{"compound": "NiAs-type CoSb", "space_group": "P6₃/mmc, No. 194", "method": "r2SCAN", "K0 [GPa]": 113}